First-principles data

[r²SCAN] LiTaO2 (P63/mmc): electron effective mass m* = 2.40 m₀
[r²SCAN+U] Mg3Fe4Mo6O24 (P-1): electron effective mass m* = 9.00 m₀